DFT results

HSE06+D3(BJ) run on interstitially incorporated O close to where an amorphous Al2O3 film meets a single layer of MoS2, 2.1 Å into the amorphous Al2O3 from interface 1, bonded to 1 Al + 1 O at charge +2, bonded to 2 Al + 1 H at charge -2, Fermi level at the VBM of monolayer MoS2, against O2 molecules (remark: one site in one model; its depth differs with its charge; not checked against measurements) finished: formation energy (charge +1) = 1.28 eV
HISS run on Zn_Hf near the a-HfO2/a-InGaZn4O7 interface, 1.9 Å deep into the amorphous HfO2 from interface 2, 8-fold coordinated by O, Fermi level at a-InGaZn4O7 VBM, hcp Zn and hcp Hf as references (remark: one site in one model; a charge may be bound only by the small cell; a hybrid's energy for a metal is a doubtful reference; not checked against measurements) finished: formation energy (charge -1) = 12.17 eV
optB88-vdW//rev-vdW-DF2 run on CH3CH(CH3)O_ads on cobalt (0001) (remark: the same calculation in rev-vdW-DF2 missed its lab check) finished: formation energy (against CH4(g), H2O(g) and H2(g)) = 0.97 eV
optB88-vdW//rev-vdW-DF2 run on Cp adsorbed on Al-terminated NiAl(100) (remark: the same calculation in rev-vdW-DF2 missed its lab check) finished: formation energy (against CH4(g) and H2(g)) = 3.65 eV
HISS run on substitutional N on the O site in amorphous Ga-Zn-O (Ga:Zn = 1:2), O site originally coordinated by Ga (1.77 Å) and two Zn (1.90, 1.96 Å), E_F at the CBM, referenced to ½N2 and ½O2 (remark: a learned potential made the glass; not checked against measurements, and a related check on crystals missed; one site in one model) finished: formation energy (charge +1) = 6.14 eV, formation energy (charge -1) = 3.74 eV
RPBE//rev-vdW-DF2 run on CHCHCCHC adsorbed on Si-terminated HfSi(210) (axes b < c < a) (remark: the same calculation in rev-vdW-DF2 missed its lab check) finished: formation energy (against CH4(g) and H2(g)) = 7.21 eV
r2SCAN+rVV10//rev-vdW-DF2 run on CH3NCH* on Al-terminated Ni2Al3(10-11) (remark: the same calculation in rev-vdW-DF2 missed its lab check) finished: formation energy (against CH4(g), NH3(g) and H2(g)) = 1.09 eV
RPBE//rev-vdW-DF2 run on CH3CH2CH2CH adsorbate on Al/Cu-terminated θ-phase CuAl2(101) (remark: the same calculation in rev-vdW-DF2 missed its lab check) finished: formation energy (against CH4(g) and H2(g)) = 3.99 eV